| Formula | Symmetry | Theory | Mean imaginary part of the interband dielectric function from 800 to 2500 nm |
|---|---|---|---|
| tetragonal Y₂Ni₃CuP₄ (yttrium nickel copper phosphide) | P4̄m2 | r²SCAN | 31 |
| cubic NaYB₁₂ (sodium yttrium boride) | Fm3̄m | r²SCAN | 0.02 |
| orthorhombic Zr₆ZnC₄ (zirconium zinc carbide) | Cmcm | r²SCAN | 27 |
| monoclinic Y₆GaSe₅ (yttrium gallium selenide) | C2/m | r²SCAN | 6.0 |
| triclinic Pd-Cu-Au compound Pd₂Cu₂Au₅ | P1̄ | r²SCAN | 21 |
| La3Rh2B2N3 | I4/mmm | r²SCAN | 3.5 |
| orthorhombic W-Ni-Ir compound W₂NiIr | Pmmm | r²SCAN | 49 |
| orthorhombic Rh₂SnSb (rhodium tin antimonide) | Pmn2₁ | r²SCAN | 19 |
| orthorhombic Y-Sc-Al compound Y₂ScAl | Imm2 | r²SCAN | 31 |
| monoclinic Ag-Au-Ga compound Ag₂Au₄Ga | C2/m | r²SCAN | 49 |
| trigonal Fe-Ir compound FeIr₂ | P3̄m1 | r²SCAN | 72 |
| Y2MgSn | P4/mmm | r²SCAN | 21 |
| orthorhombic Nb-V-Ru compound Nb₆VRu₅ | Cmmm | r²SCAN | 55 |
| rhombohedral Y₂CSb | R3̄m | r²SCAN | 15 |
| Sc4TiAl3 | P4/mmm | r²SCAN | 25 |
| orthorhombic Sr-Pd compound Sr₂Pd₃ | Cmce | r²SCAN | 23 |